* zirconium tungsten carbide (ZrWC$_{2}$) (P$\bar{6}$m2), (11$\bar{2}$0) face, film 7.7 angstroms in thickness: GGA-PBEsol workfunction 3.90 eV
* orthorhombic copper diselenide(100) surface, film 9.9 angstroms in thickness: PBE+D3(BJ) workfunction 4.95 eV
* hafnium tantalum niobium oxide (HfTa$_{2}$NbO$_{8}$) (Imm2), (010) face, film 3.5 angstroms in thickness: r²SCAN workfunction 5.18 eV
* AlCu (P-6m2), (11-20) surface, 7.0 Å film: GGA-PBEsol workfunction 4.20 eV
* titanium vanadium nitride (Ti$_{4}$VN$_{5}$) (Immm), (001) face, film 7.4 angstroms in thickness: GGA-PBEsol workfunction 3.14 eV
* hcp Ir (P63/mmc), (0001) surface, 6.7 Å film: r²SCAN workfunction 5.75 eV [measured: Ir (fcc, Fm-3m): work function = 5.27 eV (298 K)]
* NiSi2 (Fm-3m), (111) surface, 18.7 Å film: DFT-LDA workfunction 4.73 eV [measured: NiSi2 (Fm-3m): work function = 5.03 eV]
* Pt3Ge (C2/m), (010) surface, 11.7 Å film: GGA-PBEsol workfunction 5.32 eV
* orthorhombic NiGe (Pnma), (001) surface, 11.5 Å film: GGA-PBE workfunction 4.43 eV
* intermetallic CoNi$_{2}$Al$_{3}$(010) surface (P2$_{1}$/m), film 8.0 angstroms in thickness: DFT-LDA workfunction 4.90 eV
* tantalum niobium phosphide (Ta$_{2}$NbP$_{3}$), slab cut parallel to the (10$\bar{1}$0) plane, ~10 Å thick ({11-20} of the parent hexagonal lattice): optB86b-vdW workfunction 4.39 eV
* YNi2B2C (I4/mmm), (100) surface, 3.5 Å film: RPBE workfunction 4.15 eV